With Boltzmann equation in the hybrid HSE06, we obtain for SnTi3O8 (P2) a HSE06 coherence fraction κ_C/(κ_P + κ_C) at 300 K of 8.57 %, a κ_L anisotropy (max/min) at 300 K from the HSE06 phonon BTE of 1.69, a lattice thermal conductivity along the least conductive direction at 300 K (BTE, HSE06) of 5.37 W/(m·K), a HSE06 average phonon linewidth-to-frequency ratio at 300 K of 2.3 % and an average lattice thermal conductivity at 300 K from the Boltzmann transport equation (HSE06) of 7.43 W/(m·K).
With r2SCANh, we obtain for MgAg2GeSe4 (I-4) a high-frequency dielectric constant ε_∞ of 6.38, a lowest optical phonon frequency ω_opt(Γ) of 24 cm-1 and a maximum zone-center phonon frequency with LO-TO splitting of 305 cm-1.
Calculations on CuHg2AlS4 (I-4) (temperature: 600, bands: hse06, carriers: holes, doping: 19) with strained cells' levels (r2SCAN, without spin-orbit coupling) yield a deformation potential constant for holes of 1.1 eV.
Calculations on WTiC2 (R-3m) with r²SCAN yield a net magnetic moment μ of 0.00 μB per atom.
With r²SCAN, we obtain for Sc2MnNi3 (P63/mmc) a calculated band gap of 0.00 eV.
With r²SCAN, we obtain for Zn4Cu2Sr9O14 (C2/m) a high-frequency dielectric constant ε_∞ of 3.92, a lowest optical phonon frequency ω_opt(Γ) of 67 cm-1, a maximum zone-center phonon frequency with LO-TO splitting of 677 cm-1, a lowest IR-active phonon frequency of 80 cm-1 and a Δn(0) of 0.17.
With r²SCAN, we obtain for AuRuLa2 (Amm2) a bulk modulus of 65 GPa.
With r2SCAN+rVV10, we obtain for Sn3MgCa4 (I4/mcm) a cell volume per atom of 28.2 Å³/atom.
Calculations on Zr7Ba2O16 (R-3) with HSE06 yield a calculated band gap of 5.46 eV.
With r2SCAN+rVV10, we obtain for the (201) surface plane of SnH6S2Cl6 (P2_13) (remark: perhaps lowered by a distortion) an E_surf of 0.20 J/m2.
Calculations on Bi2MgSnO6 (R3) with r2SCANh yield an enthalpy of formation of -1.76 eV/atom.
Calculations on the (101) surface plane of In2La2Ca2N (I4_1/amd) with r²SCAN yield an electron work function of 2.71 eV.
Calculations on Li2CdGeS4 (Pmn21) with the Wannier-Mott model (on r2SCAN's masses and permittivity) (remark: by the Wannier-Mott model) yield a calculated binding energy of the exciton associated with the optical gap of 0.15 eV.
With r²SCAN, we obtain for Zn2Ag10Ca (Fmmm) an enthalpy of formation of -0.09 eV/atom.
Calculations on ZnK2O2 (Ibam) with r²SCAN yield a G of 15 GPa and a Young's modulus of 40 GPa.
Calculations on Al2CTe (I-42d) with HSE06+D3 yield a calculated minimum vertical gap between the valence and conduction bands of 1.32 eV, a calculated band gap in the presence of spin-orbit coupling of 1.19 eV, a D_calc of 4.49 g/cm3 and an E_compound − E_competing phases of 77 meV/atom.
Calculations on Ti4GeN2 (Cmcm) with Meep, on r2SCAN yield a wire-grid polarizer extinction ratio at 248 nm of 31.8 dB and a transmission of the wire grid at 248 nm of 44 %.
With Boltzmann equation in r2SCAN, we obtain for perovskite calcium hafnate an off-diagonal fraction κ_OD/κ_L at 300 K (BTE, r2SCAN) of 10.00 %, a ratio of κ_L in the most conductive direction to that in the least conductive at 300 K (Boltzmann transport, r²SCAN) of 1.17, a minimum principal component of κ_ph(300 K) from the BTE at the r²SCAN level of 4.47 W/(m·K), a ⟨Γ/ω⟩ (phonon BTE, r2SCAN, 300 K) of 2.30 % and a directionally averaged lattice contribution to the thermal conductivity at 300 K (DFT, r2SCAN) of 4.91 W/(m·K).
Calculations on Y2Ca2O5 (Cmce) (temperature: 300) with HSE06 yield a HSE06 BTE lattice thermal conductivity κ_L in the best-conducting direction at 300 K of 3.26 W/(m·K), a direction-averaged LTC in the isotopically pure limit at 300 K (phonon BTE at the HSE06 level) of 3.06 W/(m·K), a fraction of the scattering of heat-carrying phonons arising from four-phonon (4ph) processes in an HSE06 Boltzmann transport calculation at 300 K of 11.4 %, a MFP below which phonons contribute 50% of κ_lat at 300 K (HSE06, BTE) of 9.8 nm, a lattice thermal conductivity κ_a at 300 K (Boltzmann transport, HSE06 hybrid functional) of 3.23 W/(m·K) and a lattice thermal conductivity κ_b at 300 K from HSE06 BTE calculations of 2.67 W/(m·K).
Calculations on the (01-15) surface of RuRh4 (R-3m) with r²SCAN yield an electron work function of 5.09 eV.
With r²SCAN, we obtain for SrZnO2 (strontium zinc oxide) (Pnma) a static dielectric constant of 13.2.
Calculations on testibiopalladite (PdSbTe) with r2SCAN, intrinsic part, bands filled at 300 K yield a σ_SH (r2SCAN, spin ∥ spin current) of 152 ħ/e S/cm and a spin Hall conductivity σ_SH from the r2SCAN meta-GGA of 465 ħ/e S/cm.
With r²SCAN, we obtain for AuRb2I4 (Cmmm) a D_calc of 4.53 g/cm3, an E_compound − E_competing phases of 53 meV/atom and an atomization energy per atom of 2.43 eV/atom.
With Boltzmann equation in r2SCAN+rVV10, we obtain for ordered ZnSe0.75S0.25 (R3m) an off-diagonal fraction κ_OD/κ_L at 300 K (BTE, r2SCAN) of 2.00 %, a ratio of κ_L in the most conductive direction to that in the least conductive at 300 K (Boltzmann transport, r²SCAN) of 1.13, a minimum principal component of κ_ph(300 K) from the BTE at the r²SCAN level of 15.01 W/(m·K), a ⟨Γ/ω⟩ (phonon BTE, r2SCAN, 300 K) of 1.40 %, a BTE-calculated mean phonon thermal conductivity κ_ph at 300 K using the r²SCAN functional of 16.28 W/(m·K) and a mean phonon thermal conductivity κ_ph at 300 K and 20 nm grain size calculated using r2SCAN with van der Waals corrections of 3.24 W/(m·K).